Calculated properties

Al1 Ca1 N3 Si1 (P2_1, #4) by DFT-r2SCAN (remark: signs depend on the cell's orientation) => electro-optical coefficient r32 -0.12 pm/V, electro-optical coefficient r63 0.10 pm/V